DFT results

Q: What does HSE06 on r²SCAN geometries give for a Zn atom (neighbours O at 1.94, 2.04 and 2.06 Å; nearest metal Ga at 2.88 Å; 1.97 Å from the defect) at an O vacancy (charge +1; the missing O was bonded to 1 In, 1 Ga and 2 Zn; nearest metals Ga at 1.9 Å, Zn at 2.0 Å, Zn at 2.3 Å, In at 2.5 Å and Zn at 3.0 Å) in InGaZnO4 quenched into the amorphous state at 3 K ps⁻¹ (remark: a learned potential made the glass; this form is never the stable one in HSE06)?
A: The s-projected atomic spin population (PAW sphere) is 0.032 electrons, the p-electron spin moment of the atom within its PAW sphere is 0.033 electrons and the d-projected spin population within the atomic PAW sphere is 0.007 electrons.